Simulation summary

Ti3MoC3 [Cmcm], (001) surface, 10.7 Å film
functional: PBEsol
density of states within about 0.2 eV of the Fermi level: 0.352 states/eV per atom

RuB (110) [#109], 4.0-Å-thick slab
functional: optPBE-vdW
density of states within about 0.2 eV of the Fermi level: 0.629 states/eV per atom

Ti3MnPd4 (110) [#123], 8.7-Å-thick slab
functional: HISS
density of states within about 0.2 eV of the Fermi level: 0.380 states/eV per atom

ScNiSn (10-10) [#189], 12.3-Å-thick slab
functional: BEEF-vdW
density of states within about 0.2 eV of the Fermi level: 0.653 states/eV per atom